DFT results

hexagonal NbB₂, uniaxial [11̄00] strain of +1.5%, laterally clamped | DFT-r2SCAN | DOS within ~0.2 eV of EF: 0.328 states/eV per atom | Fermi velocity averaged over the Fermi surface: 8.409 10⁵ m/s | strain energy per atom: 3.958 meV atom⁻¹ | σ_uniaxial (tensile > 0): 8.881 GPa
NiAs-type MoN (space group P63/mmc) | DFT-PBEsol | DOS within ~0.2 eV of EF: 0.456 states/eV per atom | Fermi velocity averaged over the Fermi surface: 7.081 10⁵ m/s
Pd6Ge2Si (space group P-6), -2.4% biaxial strain in the (0001) plane | DFT-PBEsol | DOS within ~0.2 eV of EF: 0.213 states/eV per atom | strain energy per atom: 6.259 meV atom⁻¹ | avg. in-plane stress (+ = tension): -3.183 GPa
rhombohedral CrZrCN (space group R3m), (0001) in-plane biaxial strain of -1.5%, no out-of-plane cell relaxation | DFT (LDA) (remark: not the ground state) | DOS within ~0.2 eV of EF: 0.693 states/eV per atom | Fermi velocity averaged over the Fermi surface: 2.595 10⁵ m/s | DOS spin polarization near EF: 50.73 % | largest single-site spin moment (m_max): 1.776 μ_B
tetragonal ZnLiAl (space group P4mm) | revTPSS | DOS within ~0.2 eV of EF: 0.351 states/eV per atom | Fermi velocity averaged over the Fermi surface: 9.212 10⁵ m/s
tetragonal LaMgSi (space group I4₁md), at the lattice parameters of LaAlSi | DFT (LDA) | DOS within ~0.2 eV of EF: 0.803 states/eV per atom
orthorhombic LaCrGe₂ (space group Cmcm) | DFT-PBE | DOS within ~0.2 eV of EF: 0.557 states/eV per atom | DOS spin polarization near EF: -9.82 % | largest single-site spin moment (m_max): 3.182 μ_B
monoclinic CoNiSi₂ (space group P2₁), +1% uniaxial strain parallel to [001] | DFT-PBE | DOS within ~0.2 eV of EF: 0.416 states/eV per atom | strain energy per atom: 0.632 meV atom⁻¹ | σ_uniaxial (tensile > 0): 1.941 GPa
B2NSb (space group C2/m) | rev-vdW-DF2 | DOS within ~0.2 eV of EF: 0.101 states/eV per atom
rhombohedral V₅CN₄ (space group R3̄m), (112̄0) in-plane biaxial strain of +2%, no out-of-plane cell relaxation | DFT-r2SCAN | DOS within ~0.2 eV of EF: 0.767 states/eV per atom | strain energy per atom: 16.12 meV atom⁻¹ | avg. in-plane stress (+ = tension): 14.07 GPa
L12 Pt₃Al, uniaxial [110] strain of +3%, laterally clamped | RPBE | DOS within ~0.2 eV of EF: 0.696 states/eV per atom | Fermi velocity averaged over the Fermi surface: 3.796 10⁵ m/s
cubic BiTe (space group Fm3̄m) | PBE+D3(BJ) | DOS within ~0.2 eV of EF: 0.789 states/eV per atom | total energy with respect to the P3̄m1 structure: 116.9 meV atom⁻¹
tetragonal Mg₂PdZn (space group P4/mmm), -3% uniaxial strain parallel to [110] | DFT-PBEsol | DOS within ~0.2 eV of EF: 0.329 states/eV per atom | σ_uniaxial (tensile > 0): -2.137 GPa
C15 NaPt2 (space group Fd-3m) | revPBE (remark: doubtful) | DOS within ~0.2 eV of EF: 0.415 states/eV per atom
monoclinic ordered Ta₀.₅Nb₀.₅OS (space group Cm) | r²SCAN+rVV10 | DOS within ~0.2 eV of EF: 0.386 states/eV per atom
monoclinic TiWN (space group Cm), under biaxial strain of -1.5% in the (001) plane | rev-vdW-DF2 | DOS within ~0.2 eV of EF: 0.360 states/eV per atom
cubic Mo₇Ru (space group Im3̄m) | DFT-PBE | DOS within ~0.2 eV of EF: 0.994 states/eV per atom
T′-La2PdO4 (space group I4/mmm), at 4 GPa | DFT-r2SCAN (remark: doubtful) | DOS within ~0.2 eV of EF: 0.258 states/eV per atom
hexagonal SiC (space group P6̄m2) | WC | DOS within ~0.2 eV of EF: 0.292 states/eV per atom | Fermi velocity averaged over the Fermi surface: 10.66 10⁵ m/s
hexagonal GeS (space group P6̄m2) | DFT-PBEsol | DOS within ~0.2 eV of EF: 0.302 states/eV per atom | Fermi velocity averaged over the Fermi surface: 7.434 10⁵ m/s
cubic W₃Pt (space group Pm3̄m) | DFT-PBE | DOS within ~0.2 eV of EF: 0.768 states/eV per atom | Fermi velocity averaged over the Fermi surface: 6.056 10⁵ m/s | G_VRH: 121.6 GPa | Hill-averaged Young's modulus: 321.3 GPa | elastic modulus C11: 386.4 GPa | elastic modulus C12: 256.4 GPa
trigonal SbNbBi₂Cl₂ (space group P3m1) | PBE+D3(BJ) | DOS within ~0.2 eV of EF: 0.559 states/eV per atom
cubic Ta (space group Im3̄m) | revPBE | DOS within ~0.2 eV of EF: 1.350 states/eV per atom | Fermi velocity averaged over the Fermi surface: 5.830 10⁵ m/s
MoReS₂Te₂, two-dimensional crystal, uniaxial Δa/a0 = -2.4%, with a the shortest lattice vector | DFT-PBEsol | DOS within ~0.2 eV of EF: 0.419 states/eV per atom | strain energy per atom: 6.483 meV atom⁻¹ | in-plane uniaxial stress (+ tensile, − compressive): -2.856 N/m